## ordered Mg0.75Cd0.25O in Pm-3m, (210) facet
r²SCAN results
γ_surf: 1.2 J m-2

## Ni3PtSi4 in P21/m, (011) facet, spin polarization neglected
r²SCAN results
γ_surf: 1.8 J m-2

## Mn13Fe2 in P-1, (10-1) facet
r²SCAN results
γ_surf: 2.0 J m-2

## Sr2P2Se6 in P21/c, (10-2) facet
r2SCAN+rVV10 results
γ_surf: 0.4 J m-2

## NaCd3 in Fm-3m, (301) facet
r2SCAN+rVV10 results
γ_surf: 0.6 J m-2

## TiWTc in Cmcm, (001) facet
r²SCAN results
γ_surf: 3.1 J m-2

## PaSc3Os4 in P4/mmm, (101) facet
r²SCAN results
γ_surf: 2.2 J m-2

## lithium borocarbide (LiBC) in P63/mmc, (0001) facet
r²SCAN results
remark: may be polar
γ_surf: 2.1 J m-2

## Nb2Pd in I4/mmm, (001) facet
r²SCAN results
γ_surf: 1.9 J m-2

## Ca2SiSe4 in Pnma, (210) facet
r2SCAN+rVV10 results
γ_surf: 0.7 J m-2

## Sc3Sb2Se in C2/m, (10-1) facet
r2SCAN+rVV10 results
γ_surf: 0.7 J m-2

## Sr6Nb7O21 in R-3, (3-1-21) surface
r²SCAN results
γ_surf: 1.4 J m-2